With transition-state theory on r2SCAN+rVV10, we obtain for HfCl4 adsorbed on a full inhibitor layer of (dimethylamino)trimethylsilane (bound by SiMe3(NMe2) → SiC3H9* + C2H6N*; 1.1 per nm²), less one molecule per cell, on O-precovered Ru(0001) (θ = 0.25 ML, hcp hollows, 2×2 structure) (1.76 nm² surface unit cell) (remark: not checked against measurements; with estimated vibrations) an Arrhenius activation energy for molecular desorption (250 °C) of 2.96 eV, a base-10 logarithm of the Arrhenius A factor for non-dissociative desorption in s⁻¹ at 250 °C of 17.3, a common logarithm of k_des in s⁻¹ for the molecularly adsorbed species leaving intact at 150 °C of -18.0, a common logarithm of k_des in s⁻¹ for the molecularly adsorbed species leaving intact at 250 °C of -11.2 and a common logarithm of k_des in s⁻¹ for the molecularly adsorbed species leaving intact at 350 °C of -6.7.
Calculations on MoCl5 adsorbed on a full inhibitor layer of phenol (bound by phenol → C6H5O* + ½ H2; 2.7 per nm²), less one molecule per cell, on clean W(110) (1.48 nm² surface unit cell) with transition-state theory on optB88-vdW//r2SCAN+rVV10 (remark: not checked against measurements; with estimated vibrations) yield an Arrhenius activation energy for molecular desorption (400 °C) of 3.97 eV, a common logarithm of k_des in s⁻¹ for the molecularly adsorbed species leaving intact at 250 °C of -19.6, a common logarithm of k_des in s⁻¹ for the molecularly adsorbed species leaving intact at 400 °C of -11.1 and a common logarithm of k_des in s⁻¹ for the molecularly adsorbed species leaving intact at 550 °C of -5.7.